{"formula": "indium zinc oxide (amorphous, 5 In per 1 Zn)", "case": "In atom (bonded to 5 O at 2.04 to 2.24 Å), defect-free, quenched sample 4", "xc": "HSE06 on r2SCAN geometries", "remark": "such values missed their lab check, which had only other elements; a learned potential made the glass", "¹¹⁵In NQCC (C_Q) [MHz]": 99}
{"formula": "amorphous In-Ga-Zn oxide (In:Ga:Zn = 2:3:1)", "case": "In atom (bonded to 6 O; 2.61 Å from the defect) at interstitial H (charge +1; as a hydroxyl; nearest metals Ga at 2.3 Å, In at 2.6 Å, In at 2.7 Å, In at 2.9 Å and In at 2.9 Å)", "xc": "LAK on r2SCAN geometries", "remark": "such values missed their lab check, which had only other elements; a learned potential made the glass; the sign means little, as η is near 1", "¹¹⁵In NQCC (C_Q) [MHz]": 129}
{"formula": "indium gallium oxide (amorphous, 2 In per 1 Ga)", "case": "In atom (bonded to 5 O; to 6 O without the defect; 3.45 Å from the defect) at an O vacancy holding one H (charge -1; as H on metal; the missing O was bonded to 2 In and 1 Ga; nearest metals Ga at 1.8 Å, In at 2.0 Å, In at 2.4 Å, In at 3.4 Å and In at 3.5 Å)", "xc": "HSE06 on r2SCAN geometries", "remark": "such values missed their lab check, which had only other elements; a learned potential made the glass; it may ionize in a larger cell; metals trap two of the electrons, and in HSE06 such forms are almost never as stable as charge +1; includes a lasting rearrangement of the glass", "¹¹⁵In NQCC (C_Q) [MHz]": -175}
{"formula": "indium zinc oxide (amorphous, 2 In per 1 Zn)", "case": "In atom (bonded to 5 O; 3.27 Å from the defect) at two interstitial H from a split H2 (charge 0; as one H on metal and a hydroxyl; the metals nearest to either H are Zn at 1.6 Å, Zn at 1.7 Å, In at 2.6 Å, Zn at 2.6 Å and In at 2.6 Å)", "xc": "LAK on r2SCAN geometries", "remark": "such values missed their lab check, which had only other elements; a learned potential made the glass", "¹¹⁵In NQCC (C_Q) [MHz]": 297}